Computed values

compound & method & remark & distance to the nearest Al atom (at the easiest hop's saddle) [Å] & height above the clean surface's outermost atom (at the easiest hop's saddle) [Å] & magnitude of its Hirshfeld spin moment (at the easiest hop's saddle) [μB] \\
\hline
isolated Co adatom on Al(111) with 25% Cu in the top layer & r2SCAN+rVV10 & a lower site may have been missed; functionals disagree on its spin; the added element's arrangement is assumed & 2.30 & 1.36 & 1.77 \\